formula, symmetry, method, remark, formation energy per atom [eV atom⁻¹]
V2Nb2Ge3, R-3m, MACE-MPA-0 (machine-learned potential), -, 0.04
CoMo2Si2, C2/m, optB88-vdW, doubtful: it includes the strain energy of another functional's geometry, -0.24
GeSe3Ti, "R-3, no. 148", rev-vdW-DF2, -, -0.69
Hf5C4O, R-3m, HSE, -, -1.37
BaCdZn2, "R3m, no. 160", DFT-LDA, doubtful: it includes the strain energy of another functional's geometry, -0.14
Lu6O12Te, "R-3, no. 148", SevenNet-l3i5 (machine-learned potential), -, -3.21
Ni2Pd3RuSi3, "Amm2, no. 38", r²SCAN, -, -0.55
Al2CoCu4, "I4mm, no. 107", GGA-PBEsol, -, 0.05